## MgZn6In (P-6m2), on the lattice of MgCu6In
r²SCAN results
DOS near EF (about ±0.2 eV): 0.263 states/eV per atom